- thermal ALD of Ir on Ir(211) from Ir(acac)3, then HCOOH, doses: 10 Pa for 2 s then 100 Pa for 10 s, with 5 s purges, acac: acetylacetonate: a mean-field microkinetic model on RPBE//rev-vdW-DF2 (worse than guessing on published processes) (remark: this model missed its lab check; every site acts as a step edge in the model; the model has no sink for the precursor's carbon, so any that stays limits growth; no growth of Ir; that may be false, as this functional puts deposition too far uphill) net Ir growth per cycle at 100 °C 0.00 atoms/nm², net Ir growth per cycle at 200 °C 0.00 atoms/nm², net Ir growth per cycle at 300 °C 0.00 atoms/nm², net Ir growth per cycle at 400 °C 0.00 atoms/nm²